[PBE+D3(BJ)] monoclinic PtZrSe3Te (space group #8), freestanding sheet, 1-layer-thick film: cleavage energy = 0.4 J/m²
[TPSS] zinc-blende cadmium selenide (space group #216), (110) face, 12.9 Å thick layer: electron affinity = 4.3 eV; vs experimental value: CdSe (wurtzite, P63mc): electron affinity = 4.95 eV (300 K)
[PET-MAD-S 1.6 (machine-learned potential)] hexagonal ZrHf5 (space group #187), substitutional W on the Hf site (site 2 of 3), 1/20 substitution: substitution energy = 1.4 eV
[LAK] orthorhombic NbTaN2 (space group #44), (100) face, 10.1 Å thick layer (remark: doubtful: it includes the strain energy of another functional's geometry): surface energy = 3.3 J/m²
[non-SCC DFTB+LJ (tight binding)] molybdenum disulfide (MoS2), neutral S-on-Mo antisite in a sheet, supercell size: 36 atoms (remark: doubtful): theoretical widest gap near the Fermi level = 0.707 eV
[PBE] trigonal Zn5Mg3O8 (space group #156), substitutional Al on the Zn site (site 5 of 5), 1/15 substitution (remark: doubtful: it includes the strain energy of another functional's geometry): substitution energy = -2.2 eV
[rVV10] Sc4SeTe5 (space group Cm), sheet, 2 layers: ionization energy = 5.4 eV
[PET-OMat-S (machine-learned potential)] monoclinic Si3GeC2 (space group #8): energy of mixing from SiGe and SiC in the Imm2 structure = 60.65 meV/atom
[PBE] NaTiSi2O6 (space group C2/c), neutral O vacancy (site 2 of 3), 40-atom cell, from the pure elements (remark: doubtful): formation energy = 5.6 eV
[PBE+D3] SnSSe (space group P3m1), sheet, 1 layer: formation energy = -0.3 eV per atom
[PET-OMat-S (machine-learned potential)] titanium dioxide(B) (space group #12), (100) face, 11.7 Å thick layer: surface energy = 0.7 J/m²; vs experimental value: TiO2 (rutile, P42/mnm): mean surface energy = 2.2 J/m² (surface enthalpy)
[MACE-MPA-0+D3(BJ) (machine-learned potential)] rhombohedral ZnMgO2 (space group #166), neutral Li interstitial, 28-atom cell, μi = μi(pure element): formation energy = 1.5 eV
[AM05] orthorhombic Ge2N2O (space group #36) (remark: doubtful: it includes the strain energy of another functional's geometry): formation energy = -0.6 eV per atom
[PBEsol] L10 FeNi, (110) face, 5.2 Å thick layer: density of states within about 0.2 eV of the Fermi level = 1.028 states/eV per atom, spin polarisation near the Fermi level = -59.54 %, largest spin moment on one atom = 2.926 μB
[r2SCAN] rhombohedral Al2InScS6 (space group #146), substitutional Hg on the Al site (site 1 of 2), 1/8 substitution: net spin moment of the cell = 0.995 μB, largest spin moment on one atom = 0.114 μB
[PBEsol] monoclinic bismuth disulfide (BiS2) (space group #12): formation energy = -0.3 eV per atom
[r2SCAN+D4] monoclinic aluminum chloride (AlCl3) (space group #12), freestanding sheet, 2 monolayers: ionization energy = 8.2 eV
[PBE0@PBE] monoclinic SnGeS2Se2 (space group #5): theoretical band gap = 3.2 eV
[LDA] cubic aluminum (Al) (space group #225), (111) face, 9.3 Å thick layer: density of states within about 0.2 eV of the Fermi level = 0.481 states/eV per atom
[HSE06] rhombohedral Ga5P4As (space group #160): theoretical band gap = 2.0 eV; vs experimental value: GaP0.8As0.2 (alloy, F-43m): band gap = 2.06 eV (polycrystal, indirect, photovoltaic and luminescence)
[LDA] orthorhombic Ge3Si2C (space group #44), (100) face, 9.1 Å thick layer (remark: doubtful: the average over energy may be far from the value at the Fermi level itself, and can even change the other way): density of states within about 0.2 eV of the Fermi level = 0.163 states/eV per atom
[MACE-MPA-0 (machine-learned potential)] orthorhombic Mo2NbTaP4 (space group #38), substitutional Hf on the Mo site (site 1 of 2), 1/6 substitution: substitution energy = -1.0 eV
[vdW-DF-cx] Si3Ge2C3 (space group Fmm2), (110) surface, 4.7 Å film: ionization energy = 4.4 eV
[PBE] orthorhombic VGeSi (space group #22), (110) face, 8.2 Å thick layer: mean distance to the nearest neighbour = 2.484 Å, distance between the film's outermost nuclei = 7.831 Å, shortest distance between two atoms = 2.417 Å